Calculated properties

When the (Ga_Hf–W_Hf) defect complex in ordered Hf0.5Zr0.5O2 (Pc) (polar orthorhombic phase, Hf and Zr in alternate (001) planes, charge -1, spin 1, about C1 symmetry, nucleus: W with 7 O at 1.99 to 2.30 Å, part of the defect and with the most spin) is calculated with HSE06 hybrid DFT (remark: transition-metal guests' couplings missed their lab check; the orbital term is left out, and may be large; the isotropic part lacks core polarization; in a test radical the isotropic part was over 25% off the all-electron value), the axial ¹⁸³W hyperfine coupling b (A∥ = a + 2b) is 9.77 MHz.